Computed values

| Compound | Space group | Case | Method | Result |
|---|---|---|---|---|
| CoNiGeSi | P2₁/m | (001)-oriented surface, slab thickness = 5.9 Å | DFT-PBE | workfunction 4.4 eV |
| Al₂AsSb | R3m | neutral vacancy on the Sb sublattice, relative to the pure elements, supercell of 28 atoms | DFT-PBE | defect formation enthalpy ΔH_f 2.9 eV |